DFT results

| Formula | Space group | System | Theory | Remark | Net moment [μB per atom] |
|---|---|---|---|---|---|
| zirconium titanium chromium nitride (Zr$_{2}$Ti$_{2}$CrN$_{5}$) | I4mm, #107 | (110) surface, d$_{slab}$ = 6.6 Å | HSE06 hybrid DFT | not the ground state | 0.3 |
| platinum vanadium selenide (PtV$_{2}$Se$_{6}$) | C2/m, #12 | two-dimensional (2D) nanosheet, layer count 2 | r2SCAN meta-GGA | - | 0.2 |